Relaxed structures from a DFT study of the aqueous cleavage of the Ge-O bond of GeF3-OSi(OH)3 (a cluster model of a silicate of Ge) by HF with H3O⁺; 3 further explicit waters, its parts already together

They can include metastable forms and fragments. Learned potentials proposed many of the starting structures.

The reactants' complex (4 F, 1 Ge, 13 H, 8 O and 1 Si atoms, charge +1, singlet), relaxed in B3LYP-D4 in a continuum of water:
27
pbc="F F F"
O -2.71 0.689 -0.463
Si -1.854 -0.682 -0.522
O -2.807 -1.965 -0.788
O -1.069 -0.886 0.896
O -0.736 -0.624 -1.746
Ge 0.503 0.354 -2.409
F 0.76 1.854 -1.585
F 0.202 0.731 -4.065
F 2.029 -0.468 -2.384
F 2.378 1.062 1.521
O -1.255 2.883 0.366
O 0.874 -2.701 1.03
O -0.074 1.265 2.018
O 2.824 -0.955 0.393
H -2.268 1.534 -0.208
H -3.273 -2.07 -1.632
H -0.382 -1.608 0.973
H -0.477 1.998 1.441
H -0.662 3.18 -0.345
H -0.471 0.402 1.667
H -1.697 3.682 0.699
H 0.774 -3.428 0.392
H 0.987 -3.13 1.895
H 2.767 -0.824 -0.571
H 2.583 0.114 0.977
H 2.126 -1.629 0.622
H 0.927 1.221 1.826

The products' complex (4 F, 1 Ge, 13 H, 8 O and 1 Si atoms, charge +1, singlet), relaxed in B3LYP-D4 in a continuum of water:
27
pbc="F F F"
O 2.553 -1.83 0.344
Si 1.763 -1.208 -0.929
O 2.597 -1.465 -2.294
O 0.268 -1.86 -1.158
O 1.462 0.397 -0.702
Ge 0.236 0.359 2.956
F -0.26 1.988 3.553
F 1.444 1.14 1.893
F 0.761 -0.1 4.575
F 0.822 -1.252 2.333
O -2.459 1.253 -1.44
O -1.401 -0.03 2.34
O -1.886 -0.902 -0.038
O -0.051 1.946 -2.035
H 2.103 -1.725 1.21
H 3.538 -1.24 -2.348
H 0.179 -2.795 -1.405
H -1.023 1.688 -1.84
H -3.035 1.089 -2.208
H -2.913 1.932 -0.911
H -2.148 -0.09 -0.577
H 0.573 1.301 -1.524
H -1.662 -0.583 0.906
H -1.053 -1.291 -0.459
H -2.035 0.682 2.54
H 1.515 0.757 0.211
H 0.11 1.839 -2.992

An intermediate (4 F, 1 Ge, 13 H, 8 O and 1 Si atoms, charge +1, singlet), relaxed in B3LYP-D4 in a continuum of water:
27
pbc="F F F"
O -0.985 -1.19 -1.77
Si -1.679 -0.759 -0.326
O -3.295 -0.938 -0.392
O -1.161 -1.761 0.883
O -1.141 0.683 0.031
Ge -0.218 2.224 0.226
F 0.572 3.787 0.659
F -1.3 3.094 -0.925
F 1.027 1.886 -1.078
F 0.886 1.427 1.485
O 2.796 -1.76 -0.194
O 1.486 -0.447 -2.038
O 1.192 -1.086 1.758
O -1.479 2.637 1.761
H -1.273 -1.997 -2.227
H -3.801 -0.521 -1.106
H -1.427 -2.694 0.908
H 2.838 -2.719 -0.351
H 2.032 -0.97 -1.361
H 3.718 -1.472 -0.078
H 0.284 -1.447 1.484
H 0.539 -0.819 -2.017
H 1.401 0.493 -1.691
H 1.117 -0.082 1.697
H 1.853 -1.377 1.045
H -1.624 3.584 1.941
H -2.358 2.224 1.678

An intermediate (4 F, 1 Ge, 13 H, 8 O and 1 Si atoms, charge +1, singlet), relaxed in B3LYP-D4 in a continuum of water:
27
pbc="F F F"
O 0.344 -2.118 -1.551
Si -0.558 -0.797 -1.341
O -1.865 -1.342 -0.543
O -0.886 0.08 -2.676
O 0.309 0.322 -0.445
Ge -0.266 2.172 0.065
F -0.802 3.834 0.412
F 1.471 2.588 0.09
F -1.932 1.547 -0.191
F -0.271 1.679 1.812
O 0.518 -0.671 2.669
O -0.296 2.575 -1.889
O -1.21 -2.36 2.006
O 2.384 -0.573 0.775
H 1.158 -2.095 -2.077
H -2.553 -0.692 -0.319
H -1.532 -0.204 -3.343
H 0.142 0.22 2.428
H 1.314 -0.77 2.071
H 1.183 0.007 -0.011
H -0.851 -3.26 1.944
H -0.194 -1.402 2.39
H 0.539 2.938 -2.239
H -1.516 -2.132 1.1
H -0.524 1.774 -2.434
H 3.116 0.052 0.911
H 2.777 -1.373 0.386

An intermediate (4 F, 1 Ge, 13 H, 8 O and 1 Si atoms, charge +1, singlet), relaxed in B3LYP-D4 in a continuum of water:
27
pbc="F F F"
O 0.958 2.665 -2.036
Si 0.233 1.411 -1.304
O -1.233 1.954 -0.793
O 0.106 0.115 -2.312
O 0.908 0.864 0.057
Ge 2.377 -0.016 0.517
F 3.678 0.801 1.379
F 2.444 -1.764 0.156
F 3.206 0.31 -1.054
F 1.644 -0.448 2.132
O -2.093 1.506 1.607
O -1.608 -2.458 0.256
O 0.248 -2.332 -1.379
O -1.021 -0.665 2.255
H 1.789 2.533 -2.518
H -1.823 2.452 -1.38
H -0.126 0.227 -3.248
H -1.777 1.721 0.664
H -1.791 2.224 2.193
H -0.036 -0.589 2.268
H 1.087 -2.336 -0.863
H -2.442 -2.18 -0.156
H -0.562 -2.39 -0.672
H 0.192 -1.422 -1.808
H -1.438 -1.813 0.987
H -1.634 0.607 1.915
H -1.285 -0.977 3.136

An intermediate (4 F, 1 Ge, 13 H, 8 O and 1 Si atoms, charge +1, singlet), relaxed in B3LYP-D4 in a continuum of water:
27
pbc="F F F"
O 2.079 -1.312 -1.989
Si 1.961 -1.181 -0.375
O 2.17 0.502 0.027
O 3.19 -1.993 0.276
O 0.476 -1.428 0.103
Ge -0.708 -0.792 1.367
F -1.846 -0.144 0.094
F 0.339 -1.242 2.766
F -1.617 -2.337 1.445
F 0.149 0.897 1.332
O -2.826 2.366 2.157
O -0.992 1.126 -2.066
O -1.962 0 2.663
O 0.052 -0.508 -3.53
H 2.912 -1.56 -2.421
H 3.021 0.964 0.15
H 3.318 -2.044 1.237
H -1.298 0.669 -1.243
H -2.309 0.942 2.454
H -2.552 2.655 1.271
H -3.796 2.405 2.144
H -0.338 1.786 -1.781
H -0.429 0.272 -2.856
H -1.614 0.009 3.572
H 1.405 0.879 0.611
H 0.354 -0.083 -4.353
H 0.861 -0.849 -3.054

An intermediate (4 F, 1 Ge, 13 H, 8 O and 1 Si atoms, charge +1, singlet), relaxed in B3LYP-D4 in a continuum of water:
27
pbc="F F F"
O -2.369 -0.019 -2.219
Si -1.139 -0.865 -1.598
O -0.437 -1.764 -2.744
O -1.556 -1.874 -0.371
O -0.022 0.161 -0.898
Ge -0.33 1.912 0.098
F -0.635 3.407 1.052
F -2.056 1.338 0.201
F -0.705 2.697 -1.48
F 1.427 2.234 -0.146
O 2.33 -0.209 1.709
O 0.081 0.929 1.689
O -1.239 -1.159 2.105
O 2.458 -0.661 -0.836
H -2.761 0.658 -1.639
H -0.245 -1.396 -3.621
H -2.159 -2.62 -0.527
H 2.506 -0.419 0.729
H 3.032 0.393 2.018
H 0.947 -0.135 -0.918
H -2.099 -0.967 2.522
H 1.415 0.304 1.735
H -0.716 -0.249 1.979
H -1.42 -1.505 1.169
H 0.018 1.521 2.459
H 3.087 -0.128 -1.352
H 2.59 -1.583 -1.118

An intermediate (4 F, 1 Ge, 13 H, 8 O and 1 Si atoms, charge +1, singlet), relaxed in B3LYP-D4 in a continuum of water:
27
pbc="F F F"
O -0.114 3.254 1.383
Si 0.287 1.77 0.867
O 1.269 1.831 -0.453
O 0.981 1 2.14
O -0.932 0.784 0.467
Ge -2.111 0.596 -0.829
F -3.839 0.785 -0.592
F -1.591 -0.034 -2.408
F -1.951 2.283 -1.421
F -0.299 -2.429 0.532
O 1.563 -2.16 -1.296
O 0.552 -1.543 2.587
O -2.334 -1.237 -0.207
O 1.173 0.018 -2.365
H -0.404 3.93 0.751
H 2.002 2.466 -0.5
H 1.632 1.446 2.705
H 0.225 0.011 -2.625
H 2.425 -2.191 -0.851
H 0.879 -2.293 -0.587
H 1.385 -1.991 2.818
H 0.758 -0.563 2.45
H -1.481 -1.745 0.079
H -2.881 -1.825 -0.757
H 0.176 -1.955 1.66
H 1.368 -0.944 -1.88
H 1.262 0.736 -1.666

An intermediate (4 F, 1 Ge, 13 H, 8 O and 1 Si atoms, charge +1, singlet), relaxed in B3LYP-D4 in a continuum of water:
27
pbc="F F F"
O -1.531 -1.522 1.019
Si -1.749 -1.252 -0.583
O -0.455 -1.748 -1.482
O -3.109 -2.025 -1.013
O -1.811 0.34 -0.828
Ge -1.179 1.888 -0.279
F -2.015 1.928 1.307
F -2.105 3.294 -0.797
F -0.105 2.154 -1.73
F 2.492 -1.007 1.926
O 2.6 0.698 -0.207
O 1.295 -0.011 -2.295
O 0.264 -0.105 2.491
O 0.409 1.784 0.727
H -1.699 -2.402 1.392
H -0.23 -2.689 -1.562
H -3.349 -2.119 -1.948
H 2.757 0.039 0.507
H 1.92 0.156 -1.501
H 3.424 1.198 -0.323
H -0.442 -0.667 2.077
H 0.651 -0.749 -2.018
H 0.749 0.819 -2.329
H 1.597 -0.682 2.21
H 0.038 0.009 3.429
H 0.315 1.177 1.538
H 1.267 1.494 0.271

An intermediate (4 F, 1 Ge, 13 H, 8 O and 1 Si atoms, charge +1, singlet), relaxed in B3LYP-D4 in a continuum of water:
27
pbc="F F F"
O -0.468 2.796 1.092
Si 0.559 1.588 0.724
O 1.783 2.141 -0.253
O 1.102 0.99 2.15
O -0.009 0.329 -0.076
Ge -1.345 -0.348 -1.072
F -2.428 1.071 -0.924
F -2.587 -1.297 -1.959
F -0.632 0.253 -2.661
F 1.048 -2.8 0.882
O -0.192 -1.965 -1.291
O -0.176 -1.405 2.455
O -2.107 -1.127 0.595
O 1.664 1.359 -2.688
H -0.836 3.35 0.386
H 2.243 2.975 -0.066
H 1.369 1.58 2.872
H 0.766 0.891 -2.735
H -0.659 -2.73 -1.673
H 0.294 -2.285 -0.483
H -0.341 -1.753 3.347
H 0.303 -0.543 2.552
H -1.459 -1.26 1.345
H -2.616 -1.95 0.485
H 0.581 -2.256 1.593
H 2.36 0.701 -2.877
H 1.785 1.694 -1.72
